When a neutral vacancy on the Ga sublattice (site 1 of 8) in ordered GaSe0.875S0.125 [P1] (32-atom supercell, referenced to the pure elements) is calculated with PBE+D3 (remark: doubtful: it includes the strain energy of another functional's geometry), the E_f is 2.20 eV.

When a neutral vacancy on the Ge sublattice (site 3 of 3) in Ge3C [P-6m2] (Ge-rich limit, 32-atom supercell) is calculated with DFT (PBE) (remark: doubtful: it includes the strain energy of another functional's geometry), the E_f is -0.69 eV.

We ran SevenNet-0 (machine-learned potential) on the neutral O self-interstitial in Hf2CO [R-3m] (28-atom supercell, referenced to the pure elements) and found that its E_f is -3.83 eV.

When a neutral Ga-on-P antisite (next to 1 Al and 3 Ga) in Al2GaP3 [P3m1] (24-atom cell, from the pure elements) is calculated with PBEsol+D3(BJ) (remark: doubtful: it includes the strain energy of another functional's geometry), the E_f is 2.38 eV.

We ran SCAN on a neutral La vacancy in L12 LaPd3 [Pm-3m] (32-atom cell, Pd-rich) (remark: doubtful: it includes the strain energy of another functional's geometry) and found that its E_f is 2.26 eV.

We ran BLYP on a neutral Al vacancy (site 3 of 4) in IrAl [P3m1] (under -3% of biaxial strain in the (0001) plane, 32-atom cell, Ir-rich) (remark: doubtful: it includes the strain energy of another functional's geometry) and found that its E_f is -0.32 eV.

When the neutral P self-interstitial in ordered Ga0.5Al0.5P0.25As0.75 [P3m1] (32-atom supercell, referenced to the pure elements) is calculated with DFT (PBEsol) (remark: doubtful: it includes the strain energy of another functional's geometry), the E_f is 2.25 eV.

When a neutral vacancy on the Pt sublattice in NiAs-type PtSn (Sn-rich limit, 32-atom supercell) is calculated with BLYP (remark: doubtful: it includes the strain energy of another functional's geometry), the E_f is -0.22 eV.